[DD-r2SCAN] alpha-Al2O3 (R-3c), F on O's site next to a vacancy of O, net spin 1 μB at charge +2 and 0 μB at charge +1 (remark: the pair isn't bound at some charges; such values missed their lab check): E(q = +2, Req of q = +1) − E(q = +2, Req of q = +2) = 1.76 eV, HR factor, q = +2, starting at the q = +1 geometry = 28, effective phonon energy ħΩ in charge state +2, along the +2/+1 configuration coordinate = 56 meV, E(q = +1, Req of q = +2) − E(q = +1, Req of q = +1) = 1.67 eV, HR factor, q = +1, starting at the q = +2 geometry = 27, effective phonon energy ħΩ in charge state +1, along the +2/+1 configuration coordinate = 54 meV